DFT results

PBEsol gives the (010) facet of SrI2-type europium(II) iodide (14.8 Å thick film) a theoretical band gap of 0.9 eV. HSE06 gives Sr3Au2Al7 (R-3m) (remark: doubtful: it includes the strain energy of another functional's geometry) a formation energy of -0.4 eV/atom. r²SCAN predicts that La₂RuRh₃Si₂P₂ (C2) has a volume of 17 Å³/atom. PBEsol predicts that Al_Zn in Sc₂Rh₄ZnSn (R3̄m) (sublattice concentration 1/4) has a density of states within about 0.4 eV of the Fermi level of 0.417 states/eV per atom. HSE12s predicts that Br_Te (4-fold site) in Cr₄VTe₈ (P3̄m1) (sublattice concentration 1/16) has a net spin moment of the cell of 28.2 μB and a largest spin moment on one atom of 3.644 μB. r²SCAN predicts that rutile VO2 (P42/mnm) has a magnetic moment of 0.3 μB/atom. r²SCAN gives Mn_Fe (site 2 of 4) in Fe₅Co₃B₈ (Cm) (sublattice concentration 1/10) (remark: doubtful: the cells may be in different spin or electronic states, so their differences needn't come from the stated change) a density of states within about 0.4 eV of the Fermi level of 0.538 states/eV per atom, a spin polarisation near the Fermi level of -33.58 %, a net spin moment of the cell of 16.06 μB and a largest spin moment on one atom of 2.155 μB. r2SCAN+SOC predicts that Sbᵢ (q = 0) in Ga₆PAs₂Sb₃ (Cm) (36-atom supercell, referenced to the pure elements) (remark: doubtful: it includes the strain energy of another functional's geometry) has a formation energy of 3.6 eV. r²SCAN gives Inᵢ (q = 0) in Y₃Rh₄In₇ (P1̄) (periodic cell with 28 atoms) a density of states within about 0.4 eV of the Fermi level of 0.475 states/eV per atom. rVV10 predicts that ErSCl (Pmmn) has a volume of 26 Å³/atom. LDA gives Ni substituting for Cu in Sr2CuO2At (R-3m) (1 in 4) a theoretical widest gap near the Fermi level of 1.333 eV and a theoretical gap between filled and empty levels of 0.000 eV. r²SCAN predicts that Zr₃Fe (P4/mmm) has a magnetic moment of 0.2 μB/atom. PET-OMat-S (machine-learned potential) gives FeAlO₄ (I4₁md) (remark: not the ground state) a bulk modulus of 142 GPa. optPBE-vdW gives the (001) facet of AuCu₃In (Imma) (19.1 Å thick film) a work function of 4.5 eV. evGW@r2SCAN predicts that S_Te (q = 0) (site 1 of 2) in Li₂In₂STe₃ (C2) (periodic cell with 32 atoms) has a theoretical widest gap near the Fermi level of 2.660 eV and a theoretical gap between filled and empty levels of 2.660 eV. HSE06 predicts that the (110) surface of CrMnAl2 (P4mm) (8.2 Å film) has a theoretical band gap of 0.0 eV. PBEsol gives Ba₂Sr₂S₃O (I4/mmm) a mean electronic relative permittivity of 4.821 and a long-wavelength refractive index (mean over directions) of 2.196. PBEsol gives a (001)-oriented film of ScTiSi (thickness ≈ 7 Å, indices referred to the ordered cell, Y substituted for the outermost Sc) a density of states within about 0.2 eV of the Fermi level of 0.773 states/eV per atom. PBEsol gives a (001)-oriented film of cerium sesquisulfide (≈8 Å thick, S → Se substitution at the outermost S sites) a mean distance to the nearest neighbour of 2.779 Å, a height between the outermost atoms of 7.315 Å and a distance from a replaced site to the nearest atom of the rest of the film of 2.841 Å. optB88-vdW gives In_Cu in tetragonal copper cadmium germanium selenide (sublattice concentration 1/8) (remark: doubtful: it includes the strain energy of another functional's geometry) a substitution energy of 0.0 eV. r²SCAN predicts that NbMo6 (C2/m) has a volume of 16 Å³/atom. HSE06 predicts that the (110) facet of Nb₅Mo₄Co (P4/mmm) (6.8 Å thick film) has a density of states within about 0.2 eV of the Fermi level of 0.695 states/eV per atom, a spin polarisation near the Fermi level of -8.24 % and a largest spin moment on one atom of 1.952 μB. WC predicts that the (110) facet of Mg₂AuAg (Fm3̄m) (9.2 Å thick film) has a density of states within about 0.2 eV of the Fermi level of 0.371 states/eV per atom. PBEsol gives Mg_Co in TiCoGe (P31m) (sublattice concentration 1/9) a density of states within about 0.4 eV of the Fermi level of 0.700 states/eV per atom, a spin polarisation near the Fermi level of 0.52 %, a net spin moment of the cell of 3.468 μB and a largest spin moment on one atom of 0.554 μB. HSE06 predicts that the (101) facet of Hf₂Ge (I4/mcm) (10.2 Å thick film) (remark: doubtful: it includes the strain energy of another functional's geometry) has a surface energy of 2.2 J/m2. PET-OMat-S (machine-learned potential) gives Ni₇As₂Te (I4/mmm) a lowest optical phonon at the zone centre (negative if imaginary) of 82.92 cm⁻¹. PBEsol gives the (001) surface of Ag8Al (I4/mmm) (8.1 Å film) a work function of 4.5 eV. PBEsol gives the (001) facet of FePtNi (C2) (10.6 Å thick film) a surface energy of 2.1 J/m2. PBEsol gives CaCrO3 (Pnma) (remark: not the ground state) a volume of 10 Å³/atom. PBEsol gives the (101) facet of BaCaPb (P4/nmm) (13.3 Å thick film) an ionization potential of 3.7 eV. HSE06 predicts that the (001) facet of ThCrS₃ (Pnma) (5.8 Å thick film) (remark: not the ground state; doubtful) has a theoretical band gap of 1.4 eV. PBEsol+DMFT gives Sb_Fe in L12 FePd₃ (Pm3̄m) (11.1% Sb doping) a largest lasting moment of a d shell in the paramagnet of 3.029 μB and a largest instantaneous moment of a d shell of 3.133 μB.